Calculated properties

Within PBEsol, ZrPdAg (space group I4mm) is found to have a DOS near EF (about ±0.2 eV) of 0.475 states/eV per atom, a ⟨vF⟩ of 4.466 10⁵ m/s, a VRH shear modulus G of 50.27 GPa, a VRH-averaged elastic modulus E of 135.7 GPa, an elastic stiffness coefficient c11 of 182.0 GPa and an elastic stiffness coefficient c12 of 155.3 GPa.

Within MS-PBEl, Pd7BiTe2 (space group I4/mmm) is found to have a DOS near EF (about ±0.2 eV) of 0.485 states/eV per atom.

Within HSE06, the ZrTi3V2C6 (110) surface (space group C2/m) (film thickness 8.7 Å) is found to have a DOS near EF (about ±0.2 eV) of 0.258 states/eV per atom.

A sheet of InBi2Se4 (space group R-3m) (2 layers) was studied in rVV10, where its DOS near EF (about ±0.2 eV) equals 0.632 states/eV per atom.

Within LDA, the (001) surface of TiCoGa2 (space group Cmcm) (9.2 Å film) is found to have a DOS near EF (about ±0.2 eV) of 0.496 states/eV per atom.

Within LDA, the La3Au2As4 (110) surface (space group C2/m) (film thickness 7.9 Å) is found to have a DOS near EF (about ±0.2 eV) of 0.390 states/eV per atom.

The (10-11) surface of BaGa3 (space group P63/mmc) (3.6 Å film) was studied in PBEsol, where its DOS near EF (about ±0.2 eV) equals 0.512 states/eV per atom.

Within r2SCAN, the NbVMo2 (110) surface (space group Fm-3m) (film thickness 8.8 Å) is found to have a DOS near EF (about ±0.2 eV) of 0.918 states/eV per atom.

Within r2SCAN+SOC, the (110) surface of IrRhIn2 (space group Fm-3m) (9.1 Å film) (remark: doubtful) is found to have a DOS near EF (about ±0.2 eV) of 0.487 states/eV per atom.

The (11-20) surface of TaSn2 (space group P6222) (11.6 Å film) was studied in r2SCAN, where its DOS near EF (about ±0.2 eV) equals 0.540 states/eV per atom.

Within HSE12s, the (001) surface of ZrPdSn (space group Pnma) (11.8 Å film) is found to have a DOS near EF (about ±0.2 eV) of 0.615 states/eV per atom.

the Au4Si (100) surface (space group C222_1) (film thickness 11.7 Å) was studied in PBEsol, where its DOS near EF (about ±0.2 eV) equals 0.222 states/eV per atom.